| Compound | Symmetry | Functional | Remark | Result |
|---|---|---|---|---|
| Bi2NiMn6 | P-62m | DFT (r2SCAN) | - | volume per atom 18.7 A^3/atom |
| Fe2CrCSn | P4/mmm | DFT (PBEsol) | - | total magnetic moment per atom 0.60 μB per atom |
| C7H3ClN2O2 | P-1 | r2SCAN+rVV10 | doubtful | average electron effective mass 7.39 m₀ |
| C2N2O | Cmce | PBEsol0 | - | calculated direct gap Eg,dir 7.282 eV; median photon energy of the optical transitions 11.13 eV |